Compound, Symmetry, Case, Method, Isotropic ¹³C hyperfine coupling a [MHz], Axial ¹³C hyperfine coupling b (A∥ = a + 2b) [MHz], Net spin on the atom (in its Voronoi cell) [electrons]
4H-carborundum, P63mc, "nearest-neighbor Vac_C–Vac_C pair, 4H polytype, charge +1, spin 1/2, on the hexagonal site of C and the quasi-cubic site of C, about Cs symmetry, nucleus: C with 4 Si at 1.87 to 1.90 Å, 1.88 Å from the atom with the most spin, mean of 2 alike", PBEsol on HSE06 geometries, 4.94, 1.82, 0.018